{"formula": "Si0.5Ge0.5(100)-(2×1), with one F on each dimer atom", "case": "etch step (*Si)GeF3 + H(g) → *Si• + GeHF3(g) (H• breaking the last Ge-Si back bond, from the Ge side; once the site has reacted with 2 F2), at a site where one Ge atom starts bonded to F at 1.70, F at 1.74, F at 1.75, Si at 2.38 Å, 1.22 nm² cell", "xc": "HSE06-D3(BJ)//r²SCAN+rVV10", "remark": "not checked against measurements; one random arrangement of the alloy", "adsorption energy before reaction (negative if bound) [eV]": -0.02, "ΔE_r from isolated reactants to desorbed products [eV]": -1.24}
{"formula": "iridium", "sg": "Fm-3m", "case": "in shear on (111) along [11-2], other stresses relaxed", "xc": "r²SCAN", "remark": "this method missed its lab check; in r2SCAN an instability sets in before the peak", "ideal shear strength (ISS) taken as the first peak in true stress [GPa]": 20.1, "theoretical shear strength normalised by the shear modulus": 0.094}
{"formula": "HZO", "sg": "Pc", "case": "Si at the Hf position adjacent to Si at the Hf position (SiHf–SiHf), polar orthorhombic phase, Hf and Zr in alternate (001) planes, charge 0", "xc": "r²SCAN", "remark": "such values missed their lab check, which had only other elements", "defect-induced change in the 4f binding energy of one hafnium atom 4.3 Å from the center of the defect (initial-state model, relative to the perfect crystal) [eV]": -0.37, "defect-induced change in the 3d binding energy of one zirconium atom 4.9 Å from the center of the defect (initial-state model, relative to the perfect crystal) [eV]": 0.35, "defect-induced change in the 3d binding energy of one zirconium atom 5.3 Å from the center of the defect (initial-state model, relative to the perfect crystal) [eV]": -0.38}
{"formula": "the aqueous conversion of [Ag(SO4)(H2O)3]⁻ (distorted tetrahedral, singlet, ligand bound by 1 sulfuryl O) to [Ag(SO4)(H2O)]⁻ (linear, singlet, ligand bound by 1 sulfuryl O)", "case": "balanced by liquid water; ligand, in any protonation state: sulfate", "xc": "ωB97M-V/SMD//B3LYP-D4 with no outer waters", "remark": "not checked against measurements; a structure keeps a stray imaginary mode", "standard Gibbs free energy change at 25 °C [kJ mol⁻¹]": -0.5}
{"formula": "hydroxylated monoclinic HfO2(-111), with 2.3 terminal OH and 2.3 bridging OH per nm²", "case": "surface Hf atom (bonded to 7 O; 1.6 Å below the adsorbate-free surface's top heavy atom) beside intact adsorbed CO, coverage 0.76 per nm²", "xc": "r²SCAN+rVV10", "shortest Hf-O bond distance [Å]": 2.10, "maximum Hf–O bond length [Å]": 2.29}
{"formula": "(101)-oriented alpha-cristobalite SiO2 with 4.9 Q3 Si-OH surface sites per nm²", "case": "band of the Si-O stretch of OH bonded to Si (mixed with the motion of the slab's own bonds; the higher in wavenumber of 2 such; one mode per cell) at the reacting site after the step O-H* + Mo(NtBu)2(NMe2)2 → O-Mo(NtBu)2(NMe2)* + HNMe2, 1.6 nm² cell", "xc": "GGA-PBEsol", "remark": "not checked against measurements; the product may have lower forms; rough, from few k-points", "IR intensity per cell summed over both in-plane directions [km/mol]": 130}
{"formula": "a-Al2O3 with F coverage of 7.2 nm⁻²", "case": "N atom (bonded to 2 H and N, and to Al of the surface) of intact adsorbed N2H4, coverage 0.90 per nm²", "xc": "r²SCAN+rVV10", "remark": "one small patch, and a learned potential made the glass; the surface is metastable, as it has a lower form", "N-H bond distance [Å]": 1.02, "d_N-N [Å]": 1.45, "N–Al bond length to the surface [Å]": 2.02, "vertical offset Δz from the highest non-H atom of the pre-adsorption surface [Å]": 0.2}
{"formula": "gaseous TaCl5(CO)", "case": "name: carbonylpentachlorotantalum", "xc": "ωB97M-V//ωB97X-D3(BJ)", "remark": "not checked against measurements; far from the other functionals", "vertical ionization energy [eV]": 10.97}
{"formula": "Al adatom on Al/Y-terminated D019 Al3Y(0001)", "case": "ideal cut", "xc": "RPBE", "remark": "the same calculation in r2SCAN missed its lab check on pure metals' adatoms; this ideal face wouldn't be stable in equilibrium", "migration energy barrier [eV]": 0.66}
{"formula": "sinoite (disilicon dinitride oxide)", "case": "B at the Si position adjacent to an O monovacancy (BSi–VO), charge 0, spin 1/2, about C1 symmetry, nucleus: N with 3 Si at 1.72 to 1.73 Å, 1.73 Å from the atom with the most spin", "xc": "PBEsol on HSE06 geometries", "isotropic part of the nitrogen-14 hyperfine tensor [MHz]": 21.7, "axial part b of the ¹⁴N hyperfine interaction (A∥ = a_iso + 2b) [MHz]": 3.40, "¹⁴N nuclear quadrupole coupling constant [MHz]": -1.97, "spin-up minus spin-down electron count in the atom's Voronoi cell [electrons]": 0.071}
{"formula": "substitutional Al on the W site in amorphous Ni55W45", "case": "mean over sites", "xc": "r²SCAN", "remark": "not checked against measurements; a learned potential made the glass; only 1 site gave a value", "substitutional defect formation energy (bulk Al and bulk W reservoirs) [eV]": -0.61}
{"formula": "a-InGaZnO4 (low density, 5.53 g/cc)", "case": "O atom (bonded to 1 In, 1 Ga and 2 Zn; 3.03 Å from the defect) at an O vacancy (charge 0; the missing O was bonded to 2 In and 1 Ga; nearest metals In at 1.5 Å, Ga at 1.7 Å, In at 2.5 Å, Zn at 3.2 Å and In at 3.5 Å)", "xc": "LAK on r²SCAN geometries", "remark": "such values missed their lab check; a learned potential made the glass", "¹⁷O C_Q [MHz]": 2.85}
{"formula": "reactant complex (RC) for Si(CH3)3(OCH3) + Si(OH)(CH3)(OSiH3)2 → Si(CH3)(OSiH3)2(OSi(CH3)3) + CH3OH (gas phase)", "case": "singlet; second reactant: a molecular model of a silanol beside a methyl; surface modeled: a low-k organosilicate", "xc": "PBE0-D3(BJ)//ωB97X-D3(BJ)", "remark": "not checked against measurements", "298 K enthalpy referenced to the isolated reactants [kJ mol⁻¹]": -41.5}
{"formula": "substitutional defect (O2)_Se in an unsupported 2H-MoSe2 monolayer", "xc": "dielectric-dependent range-separated hybrid r²SCAN", "remark": "such values missed their lab check", "acceptor ionization energy (0/-) [eV]": 2.27, "(0/-) defect level below the bottom of the conduction band [eV]": 0.17, "defect level ε(0/-1) with respect to the vacuum level [eV]": -3.71}
{"formula": "amorphous In-Zn oxide (In:Zn = 1:2)", "case": "In atom (neighbours O at 2.17, 2.19, 2.20, 2.21, 2.23 and 2.32 Å; nearest metal Zn at 3.09 Å; 6.02 Å from the defect) at an O vacancy (charge +1; the missing O was bonded to 1 In and 3 Zn; nearest metals In at 2.2 Å, Zn at 2.4 Å, Zn at 2.5 Å, Zn at 2.6 Å and Zn at 3.3 Å)", "xc": "r²SCAN", "remark": "a learned potential made the glass; the structure isn't a minimum in HSE06; it may ionize in a larger cell; this form is never the stable one in HSE06", "site-projected s spin magnetisation (PAW sphere) [electrons]": 0.001, "p-projected spin density integrated over the atomic PAW sphere [electrons]": 0.001, "d-projected spin population within the atomic PAW sphere [electrons]": 0.000}
{"formula": "gas-phase dissociative electron attachment e⁻ + ZrCl(OEt) → Zr(OEt) + Cl⁻", "xc": "CCSD(T)//ωB97X-D3(BJ)", "remark": "not checked against measurements; a ground state's spin is unsure", "minimum energy thermochemically required for the reaction at 0 K [eV]": 1.46}